Calculated properties

We ran DFT-r2SCAN on an O atom (bonded to 2 In and 1 Zn; 3.05 Å from the defect) at an O vacancy (charge 0; the missing O was bonded to 2 In and 1 Ga; nearest metals Ga at 1.5 Å, In at 1.8 Å, In at 2.4 Å, Zn at 3.2 Å and Zn at 3.2 Å) in a-InGaZnO4 (cooling rate 3 K/ps) (remark: not checked against measurements; a learned potential made the glass; with the core hole its sign may differ) and found that its initial-state oxygen 1s core-electron binding energy minus its mean value in the film without defects is -0.12 eV and its ΔEB(O 1s, initial state) with respect to the same site in the defect-free cell is 0.29 eV.

We ran r2SCAN-D4/SMD//B3LYP-D4 on the cleavage of the Ga–N bond by aqueous Cl⁻ in the Ga(OH)2(H2O)-NHGa(OH)2(H2O) cluster model of GaN (3 further explicit waters, etchant at 1 mol/L, a path on which the metal first binds the new group) (remark: this method missed its lab check; the metal has fewer neighbors than in many solids, so may react far more easily than its film; the metal may hold too few waters; ωB97M-V's barriers on metals are below measured ones; forms with a further bridge, which can be much lower, were left out) and found that its maximum Gibbs energy rise from the reactants or any minimum to a later transition state at 25 °C is 52.7 kJ/mol and its log10(k_Eyring/s⁻¹) per bond at 25 °C with 1 mol/L etchant is 3.6.

When carbon [Fd-3m] (under a constant hydrostatic pressure of 4 GPa, in tension along [100], other stresses relaxed, stress and strain counted from the hydrostatic state) is calculated with HSE06 on r2SCAN geometries (remark: past the first instability in r2SCAN; on a coarse k-mesh that may miss the band edges), the Eg at the highest stress reached with r2SCAN is 0.87 eV.

When an O atom (bonded to 1 Ga and 3 Zn; to 4 Zn without the defect; 3.45 Å from the defect) at interstitial H (charge +1; as a hydroxyl; nearest metals Ga at 2.5 Å, Zn at 2.7 Å, In at 2.8 Å, Ga at 3.4 Å and Ga at 3.4 Å) in amorphous In-Ga-Zn-O (In:Ga:Zn = 1:3:2) is calculated with LAK on r2SCAN geometries (remark: such values missed their lab check; a learned potential made the glass), the ¹⁷O quadrupole coupling C_Q (eQV_zz/h) is 4.75 MHz.

When the prereaction complex for the insertion WOCl4(g) + SiCl2(g) → WO(SiCl3)Cl3(g) (singlet) is calculated with PW6B95-D3(BJ)//ωB97X-D3(BJ) (remark: not checked against measurements), the relative enthalpy at 298 K (vs. separated reactants) is -40.7 kJ/mol.

When the reaction IrF5* + AlH3F* → IrHF5* + AlH2F* on Ir(111) is calculated with optB88-vdW//rev-vdW-DF2 (remark: the same calculation in rev-vdW-DF2 missed its lab check; a bond is so stretched that an adsorbate may be little more than its pieces; the barrier may be far too high, as the path may not begin at the reactant's lowest pose; no saddle, and the path may rise further), the energy of the highest point on the proposed path relative to the reactants adsorbed separately is 2.17 eV.

When the point defect C_O in monoclinic hafnium oxide [P2_1/c] (on the O site with 4 Hf neighbours at a mean 2.20 Å, net spin 1 μB at charge -1 and 0 μB at charge -2) is calculated with DFT-r2SCAN (remark: one charge is never the lowest (negative U)), the generalized coordinate change ΔQ, charge states -1/-2 is 2.41 amu^½ Å and the maximum ionic displacement between the -1 and -2 charge states is 0.10 Å.

We ran optB88-vdW on rev-vdW-DF2 geometries on an ordered monolayer of the phosphonic acid C2H7O3P (R-PO(OH)2 → RPO3H* + ½ H2, R = ethyl) on bare W(110) surface (4.72 molecules per nm², 1 per cell) (remark: not checked against measurements; noisy by about 0.05 eV) and found that its Φ_bare is 5.07 eV.

When polar Pca2₁ Hf0.5Zr0.5O2 containing Ba on 3.12% of cation sites together with compensating O-site vacancies on 1.56% of O sites ((111) film at 0% biaxial strain, one quasi-random Zr16Hf15BaO63 cell, single domain, axis 1 the long one and 3 along the polarization as counted from fluorite) is calculated with DFT-r2SCAN (remark: not checked against measurements), the elastic stiffness C11 is 350 GPa, the elastic stiffness C22 is 366 GPa, the elastic stiffness C33 is 370 GPa, the elastic stiffness C23 is 119 GPa, the elastic stiffness C13 is 102 GPa and the elastic stiffness C12 is 129 GPa.

When wurtzite Al0.83Sc0.17N with La on 2.08% of the cation sites (stress-free, one quasi-random Al39Sc8LaN48 cell) is calculated with r2SCAN+rVV10, the density ρ is 3.455 g cm⁻³, the effective polar phonon frequency perpendicular to c is 621 cm^-1 and the effective polar phonon frequency along c is 538 cm^-1.

We ran HSE06 on r2SCAN geometries on an In atom (neighbours O at 2.13, 2.19, 2.20 and 2.23 Å; H at 1.76 Å; nearest metal In at 3.26 Å; 1.76 Å from the defect) at an O vacancy holding one H (charge -1; as H on metal; the missing O was bonded to 3 In; nearest metals In at 2.1 Å, In at 2.4 Å, In at 2.5 Å, In at 3.2 Å and In at 3.6 Å) in amorphous In2O3 (remark: such values missed their lab check, which had only other elements; a learned potential made the glass; it may ionize in a larger cell; metals trap two of the electrons, and in HSE06 such forms are almost never as stable as charge +1; includes a lasting rearrangement of the glass) and found that its nuclear quadrupole interaction constant C_Q(¹¹⁵In) is -237 MHz and its electric field gradient asymmetry parameter is 0.66.

We ran DFT-r2SCAN on the 28 Ga atoms in amorphous In-Ga-Zn-O (In:Ga:Zn = 2:2:1) (defect-free, quenched sample 4) (remark: not checked against measurements; a learned potential made the glass) and found that its initial-state Ga 1s core-level shift (CLS) from the mean binding energy of all Ga sites, averaged over the 21 with 4 O nearest neighbours is 0.02 eV and its initial-state Ga 1s core-level shift (CLS) from the mean binding energy of all Ga sites, averaged over the 7 with 5 O nearest neighbours is -0.07 eV.

We ran DFT-HSE06 on tetragonal (P42/nmc) HfO2 with Sn on 37.5% of the cation sites (stress-free, one quasi-random Hf20Sn12O64 cell) (remark: not checked against measurements; the tetragonal cell is distorted, and is tetragonal only on average) and found that its shortest cell edge in the pseudocubic setting is 5.039 Å, its middle pseudocubic lattice parameter is 5.087 Å and its maximum pseudocubic lattice parameter is 5.321 Å.

When a Te_Si-v_Si pair in 4H-silicon carbide (in the lowest form on its migration path) is calculated with DFT-HSE06 (remark: a rival form or path lies close; the supercell may bias an open shell's anisotropy; not checked against measurements), the minimum principal component of the elastic dipole tensor, charge state +1, Fermi level at the valence band maximum (positive for expansion) is -18.4 eV, the intermediate principal value of the elastic dipole tensor (positive = expansive) for charge state +1, Fermi level at the VBM is 1.7 eV and the maximum principal elastic dipole, charge +1, EF − E_VBM = 0 (positive for expansion) is 11.8 eV.

When the gas-phase ion-pair formation e⁻ + Nb(NtBu)Br2 → NbBr2⁻ + NtBu⁺ (rearranged) + e⁻ is calculated with ωB97M-V//ωB97X-D3(BJ) (remark: not checked against measurements; a ground state's spin is unsure), the thermodynamic energy threshold E_thr at 0 K is 9.65 eV.

When the reaction SiH3* → SiH* + H2(g) (elimination from an adsorbed fragment; the group's H leaves with one of its own H atoms) at the two atoms of one dimer (Ge-SiH3 and Ge-H) on otherwise hydrogen-terminated Si(001) 2x1 surface (2.36 nm² cell) is calculated with RPBE//r2SCAN+rVV10 (remark: not checked against measurements), the activation energy barrier (Ea) is 2.12 eV.